When AlAsSiSe (P3m1) (+2% uniaxial strain along [11-20], other dimensions held) is calculated with optB88-vdW, the frequency of the lowest Γ-point optical mode (negative values denote imaginary frequencies) is 67.75 cm^-1.

We ran PBEsol on Ti2TaNb3 (P3m1) (remark: without LO-TO splitting) and found that its highest-frequency Γ mode without LO–TO splitting is 243 cm^-1.

When the zirconium indium nitride Zr₂InN (R-3m, rhombohedral) (on the lattice of Ti2InN) is calculated with PBEsol, the calculated VBM–CBM gap is 0.00 eV.

When intermetallic Cd₂ScZn (F-43m, cubic) is calculated with HSE06, the calculated VBM–CBM gap is 0.00 eV.